First-principles data

1. wurtzite GaN [P63mc], Al on Ga's site next to Zn on Ga's site, charge 0, spin 1/2, about C1 symmetry, nucleus: Ga with 4 N at 1.95 Å, 5.04 Å from the atom with the most spin: r2SCAN on HSE06 geometries (remark: the isotropic part lacks core polarization; in a test radical the isotropic part was over 25% off the all-electron value) ⁶⁹Ga isotropic hyperfine coupling -21.0 MHz, Ga-69 dipolar hyperfine constant A_dip (A∥ = A_iso + 2A_dip) 2.94 MHz
2. β-gallium sesquioxide, Mg-Fe pair (Mg_Ga–Fe_Ga), charge 0, spin 2, on the Ga site with 6 O at a mean 2.00 Å and the Ga site with 6 O at a mean 2.00 Å, about C1 symmetry, nucleus: Ga with 4 O at 1.82 to 1.88 Å, 3.33 Å from the atom with the most spin: HSE (remark: the isotropic part lacks core polarization) ⁶⁹Ga isotropic hyperfine coupling 10.2 MHz, Ga-69 dipolar hyperfine constant A_dip (A∥ = A_iso + 2A_dip) 1.00 MHz